Simulation summary

Formula & System & Theory & Remark & Minimum Ru–Ru bond length [Å] & Ru-Ru bond length (max) [Å] & Bond length between surface Ru and adsorbate C [Å] \\
\hline
O(2×2)/Ru(0001) surface with hcp-site O at 1/4 ML coverage & surface Ru atom (bonded to 9 Ru, and to 2 C of the adsorbate; 1.0 Å below the adsorbate-free surface's top heavy atom) beside intact adsorbed 1,3-dimethylimidazol-2-ylidene, coverage 0.99 per nm² & r2SCAN+rVV10 & a bond of the surface opens & 2.64 & 2.76 & 2.16 \\